First-principles data

At the r2SCAN level, a (010) film of AgOF (about 10 Å thick (on the ordered crystal's own axes), with Au for the outermost Ag) shows a calculated smallest direct gap of 0.485 eV. At the HSE06 level, AlB₂PAs₂ in Imm2 shows a calculated smallest direct gap of 2.075 eV. At the HSE06 level, the (101) surface of cassiterite (SnO₂) (film 10.7 angstroms in thickness) shows a calculated smallest direct gap of 2.309 eV. Experiment gives bulk SnO2 (rutile, P42/mnm) a band gap of 3.7 eV. At the HSE06 level, ordered Sn₀.₅Ge₀.₅O₂ in Pmmm shows a calculated smallest direct gap of 2.803 eV.